Simulation summary

Mo3Co2Cu3 [R32, No. 155], in the Mo3Rh2Cu3 lattice / r²SCAN / magnetization M 0.29 μB per atom